Computed values

GGA-PBEsol predicts that 2H-CuInO2 [No. 194] ((0001)-plane biaxial strain: -2.4%) has a lattice constant a of 3.220 Å, a unit-cell edge length c of 11.76 Å, a ρ of 6.615 g/cc, an average nearest-neighbor distance of 1.921 Å and a lattice strain Δd/d0 of the (0001) planes of 1.558 %.
GGA-PBE gives FeHg4Ni [No. 180] a lattice constant a of 5.386 Å and a unit-cell edge length c of 13.95 Å.